First-principles data

Nb2CoIrNi8 (Pmn2_1), 2/2 SL; r²SCAN; average nearest-neighbor distance around Co (CN = 16): 2.755 Å